DFT results

| formula | symmetry | system | theory | remark | result |
|---|---|---|---|---|---|
| tetragonal Fe2CoNi | P4/mmm, No. 123 | - | PBE | - | DOS within ~0.4 eV of EF 0.984 states/eV per atom; spin polarisation in the vicinity of the Fermi level -43.36 %; largest local spin magnetic moment μ_spin 2.569 Bohr magnetons |
| monoclinic AuCuAl2 | P21/m, No. 11 | Pd_Au defect, substitution level 1/8 | PBEsol | - | DOS within ~0.4 eV of EF 0.252 states/eV per atom |
| hexagonal Sc3NTe3 | P-62m, No. 189 | Si_N defect, substitution level 1/4 | PBE | doubtful | DOS within ~0.4 eV of EF 0.363 states/eV per atom |
| orthorhombic Pt3Ge2 | Cmcm, No. 63 | Bi_Ge defect (7-fold site), 12.5% Bi doping | PBEsol | - | DOS within ~0.4 eV of EF 0.374 states/eV per atom |
| trigonal Ag2CdTiO4 | P-3m1, No. 164 | Zr_Ti defect, substitution level 1/4 | PBE | - | DOS within ~0.4 eV of EF 0.700 states/eV per atom |
| orthorhombic W2CuAl5 | Cmmm, No. 65 | Cr_W defect (next to 12 Al), 25% Cr doping, +1.6% biaxial strain in the (110) plane | PBEsol | - | DOS within ~0.4 eV of EF 0.277 states/eV per atom; net spin magnetisation per cell 0.000 Bohr magnetons; largest local spin magnetic moment μ_spin 0.000 Bohr magnetons |
| D023 hafnium trialuminide | - | - | PBEsol | - | DOS within ~0.4 eV of EF 0.279 states/eV per atom |
| Mo | Im-3m | - | PBE | - | DOS within ~0.4 eV of EF 0.657 states/eV per atom |
| rhombohedral InGaAsSb | R3m, No. 160 | at a (0001) biaxial strain of +1.5%, indices referred to the ordered structure's axes | revTPSS | - | DOS within ~0.4 eV of EF 0.101 states/eV per atom |
| orthorhombic W2MoSi6 | Fmmm, No. 69 | - | PBE | - | DOS within ~0.4 eV of EF 0.126 states/eV per atom |
| rock-salt TiN | Fm-3m | - | LAK | - | DOS within ~0.4 eV of EF 0.400 states/eV per atom |
| trigonal NbW3S7Se | P3m1, No. 156 | Sb_S defect (site 1 of 7), substitution level 1/21 | optB88-vdW | doubtful: the average over energy may be far from the value at the Fermi level itself, and can even change the other way | DOS within ~0.4 eV of EF 0.196 states/eV per atom |